DFT results

CaPS3 [R-3]
functional: rev-vdW-DF2
E_f: -1.1 eV atom⁻¹

Ba2SbAsO6 [Cm]
functional: SevenNet-l3i5+D3(BJ) (machine-learned potential)
E_f: -2.1 eV atom⁻¹

Ba2SrAl2SnS9 [P-3m1, #164]
functional: DFT-PBEsol
E_f: -1.2 eV atom⁻¹

Rh7Al [Fm-3m, #225]
functional: DFT (LDA)
remark: doubtful: it includes the strain energy of another functional's geometry
E_f: -0.3 eV atom⁻¹

VCoSi [P-62m, #189]
functional: MACE-MPA-0 (machine-learned potential)
E_f: -0.6 eV atom⁻¹

GaBr2I [P63/mmc]
functional: rSCAN
remark: doubtful: it includes the strain energy of another functional's geometry
E_f: -0.4 eV atom⁻¹

Sr2AlTaO6 [P4/mmm, #123], initial space group P4/mmm, form 1
functional: RPA@r2SCAN
E_f: -3.3 eV atom⁻¹

CoPt3Ni3 [Imm2, #44]
functional: r2SCAN-L
remark: doubtful: it includes the strain energy of another functional's geometry
E_f: 0.0 eV atom⁻¹